DFT results

Calculations on (PCl3)(PIBr2Cl2) [Cm] with r²SCAN+D4 yield a theoretical band-gap energy of 2.3 eV. With DFT-HSE06, we obtain for Li5SCl3 [#156] a theoretical band-gap energy of 5.0 eV. With r²SCAN+rVV10, we obtain for LiErSe2 [#166] (remark: 4f moments left out) a net magnetization of 0.0 Bohr magnetons per atom. Calculations on NaAgSe [Fddd] (no spin) with r²SCAN+rVV10 yield a crystallographic density Dx of 4.54 g/cm³ and an E_coh per atom of 2.99 eV atom⁻¹. With DFT-r2SCAN, we obtain for LiCuMnSe2 [#43] a crystallographic density Dx of 4.62 g/cm³, an energy relative to competing phases of 40 meV/atom and an E_coh per atom of 3.56 eV atom⁻¹. With r²SCAN+rVV10, we obtain for Cu2PdCl4 [#14] a cell volume per atom of 21 A^3/atom. With DFT-PBE, we obtain for hexagonal Al4SiC4 a G-modulus of 110.3 GPa and a Young's modulus of 267 GPa. With DFT-PBE, we obtain for SmNi2Ge2 [P4/nmm] (remark: 4f moments left out) a net magnetization of 0.0 Bohr magnetons per atom.